Calculated properties

[HSE06 on r2SCAN geometries] amorphous InGaZnO4 (cooled at 270 K/ps), O atom (bonded to 1 In, 1 Ga and 1 Zn; 3.19 Å from the defect) at interstitial H (charge -1; as a hydroxyl; nearest metals Zn at 2.5 Å, Ga at 2.6 Å, Zn at 2.6 Å, Ga at 2.8 Å and In at 2.8 Å) (remark: such values missed their lab check; a learned potential made the glass; it may ionize in a larger cell; metals trap two of the electrons, and in HSE06 such forms are almost never as stable as charge +1): quadrupole coupling C_Q of ¹⁷O = 4.86 MHz